First-principles data

Ba2CdRuO6 (C2/m) by r2SCAN -> maximum ρλ over the transport axes 41.4 ×10⁻¹⁶ Ω m², degree of spin polarization of the current 100 %
Pd6GaSn2 (P-62m) by r2SCAN -> maximum ρλ over the transport axes 13.4 ×10⁻¹⁶ Ω m²
Pd2Au5Zn5 (C2/m) by r2SCAN -> maximum ρλ over the transport axes 12.4 ×10⁻¹⁶ Ω m²
V2Te3 (P2_1/m) by r2SCAN -> maximum ρλ over the transport axes 310 ×10⁻¹⁶ Ω m², degree of spin polarization of the current 71 %
BaCa2Ge4 (Immm) by r2SCAN -> maximum ρλ over the transport axes 46.3 ×10⁻¹⁶ Ω m²
Mg3Ag2Sn (P4/mmm) by r2SCAN -> maximum ρλ over the transport axes 13.7 ×10⁻¹⁶ Ω m²
Y4Ru3In (P4/mmm) by r2SCAN -> maximum ρλ over the transport axes 15.7 ×10⁻¹⁶ Ω m²
BaCaPt2Sn4 (Amm2) by r2SCAN -> maximum ρλ over the transport axes 24.3 ×10⁻¹⁶ Ω m²